[MACE-MPA-0 (machine-learned potential)] In8P4As3Sb [P3m1]: bulk modulus = 56 GPa
[mBJ] Ca2TiSnO6 [Fm-3m] (remark: doubtful): mean electron effective mass = 3.04 m_e
[r²SCAN] Au6InSn [Pmmm]: theoretical band gap = 0.00 eV
[PBE0] RbYbSe2 [P6_3/mmc] (remark: 4f levels left out): theoretical smallest direct gap = 4.289 eV